| crystal | system | functional | normal kinetic energy of SiI at 8.57 fs [eV] | normal kinetic energy of SiI at 17.36 fs [eV] | normal kinetic energy of SiI at 26.26 fs [eV] | normal kinetic energy of SiI at 35.29 fs [eV] | normal kinetic energy of SiI at 44.46 fs [eV] | normal kinetic energy of SiI at 53.79 fs [eV] |
|---|---|---|---|---|---|---|---|---|
| Si(111), with one H on each top Si atom, then modified (H replaced by I: 0.9 per nm²) | recoil ejection of SiI from the surface, kick along the outward normal to the group SiI as a whole, which has 3 Si-Si bonds to the surface and whose Si lies 2.49 Å below the highest atom, 1.15 nm² cell at 0 K, one trajectory after a recoil of 30.81 eV | r2SCAN molecular dynamics | 29.92 | 27.71 | 25.43 | 23.97 | 22.96 | 21.99 |